First-principles data

| compound | symmetry | system | theory | migration energy for vacancy-mediated K diffusion along the most favorable pathway [eV] |
|---|---|---|---|---|
| cubic KMgBO3 | P213, #198 | ion: K, by: vacancy, directions: 1 | r2SCAN (on a learned potential's structures, which DFT didn't relax again where its forces were small, with any size correction from that potential's own relaxations) | 0.62 |